PBEsol ΔSCF on HSE06 geometries predicts that a Si atom (bonded to 4 Si at 2.38 to 2.47 Å; 0.9 Å into the Si from the interface) in a stack of SiO2/Si(001) interface (remark: atoms' shifts narrowly missed their lab check; one small model of the interface; the frozen core made Si's shifts 12% too large in test molecules) has a Si 2p chemical shift from the average binding energy in the bulk-like region of the elemental Si of 0.30 eV, a Si 2p binding-energy shift in the initial-state approximation, referenced to the mean line inside the silicon of 0.27 eV and a final-state screening component of the Si 2p XPS shift from the mean line in the bulk-like region of the Si of 0.03 eV.